Calculated properties

Within DFT-HSE06, Y2Li2In in P4/mbm (on the lattice of Y2Cu2In) is found to have a theoretical band gap of 0.0 eV.
Within DFT-r2SCAN, monoclinic Ag8SbP2 in C2/m (constrained to the Pd8SbP2 lattice) is found to have a theoretical band gap of 0.0 eV.
Within DFT (LDA), alpha-arsenic telluride in C2/m is found to have a theoretical band gap of 0.4 eV. As measured, it has a band gap of 1.0 eV (298 K).
triclinic SnSi3Sb4S4 in P1 (constrained to the SnSi3As4S4 lattice) was studied in PBEsol+D3 (remark: doubtful: the gap is so narrow that the bands may be crossed or inverted), where its theoretical band gap equals 0.1 eV.